Simulation summary

Q: What does G0W0@HSE06 give for zircon-type tantalum borate (start: HSE06)?
A: The lowest direct QP gap from one-shot GW starting from HSE06 is 6.08 eV and the difference between the lowest direct and fundamental band gaps (E_dir − E_g) from G₀W₀ on top of HSE06 is 0.04 eV.